Calculations on SnSe (P63mc) with LDA yield an energy relative to the I4/mmm phase of 120.2 meV/atom. With MS1, we obtain for Mn3Co4 (I4mm, No. 107) (remark: doubtful: it includes the strain energy of another functional's geometry) an energy relative to the I4/mmm phase of 93.13 meV/atom. With RPA@r²SCAN, we obtain for zincblende SnTe an energy relative to the I4/mmm phase of 335.3 meV/atom. Calculations on Ge2Si (I4/mmm, No. 139) (started as MoSi2 type) with PET-MAD-S 1.6 (machine-learned potential) (remark: doubtful) yield an energy relative to the I4/mmm phase of 35.84 meV/atom. With optB86b-vdW, we obtain for MgIrLi2 (P4/mmm) an energy relative to the I4/mmm phase of 26.04 meV/atom. With HSEsol, we obtain for Pt2CuZn (Pmmm) (remark: doubtful: it includes the strain energy of another functional's geometry) an energy relative to the I4/mmm phase of 6.77 meV/atom. With M06-SX, we obtain for fcc In (remark: doubtful: it includes the strain energy of another functional's geometry) an energy relative to the I4/mmm phase of -28.87 meV/atom.